Simulation summary

r2SCAN run on Au3Zn2Sn2 in C2/m finished: real part of the dielectric function at 633 nm = -16, Im(ε) at 633 nm = 18
r2SCAN run on CaScSe2 in R-3m finished: real part of the dielectric function at 633 nm = 1.2, Im(ε) at 633 nm = 2.1
r2SCAN run on BaPd in P63/mmc finished: real part of the dielectric function at 633 nm = 1.3, Im(ε) at 633 nm = 10
r2SCAN run on SrCu2GeP in I4mm finished: real part of the dielectric function at 633 nm = 1.5, Im(ε) at 633 nm = 15
r2SCAN run on Hf2Hg in I4/mmm finished: real part of the dielectric function at 633 nm = 8.6, Im(ε) at 633 nm = 20
r2SCAN+U run on EuMoF6 in R-3 finished: real part of the dielectric function at 633 nm = 2.1, Im(ε) at 633 nm = 0.00
r2SCAN run on LuPtSn in P-62m finished: real part of the dielectric function at 633 nm = 5.6, Im(ε) at 633 nm = 21
r2SCAN run on Ta3Ir4Zn in P4/mmm finished: real part of the dielectric function at 633 nm = 10, Im(ε) at 633 nm = 19
r2SCAN+rVV10 run on Y5Bi4Se in I4/m finished: real part of the dielectric function at 633 nm = 11, Im(ε) at 633 nm = 11
r2SCAN+rVV10 run on La2PtTe in R-3m finished: real part of the dielectric function at 633 nm = 3.0, Im(ε) at 633 nm = 3.9
r2SCAN run on MgScSe2 in R-3m finished: real part of the dielectric function at 633 nm = 3.0, Im(ε) at 633 nm = 1.6
r2SCAN run on DyGa2 in P6/mmm finished: real part of the dielectric function at 633 nm = 5.3, Im(ε) at 633 nm = 13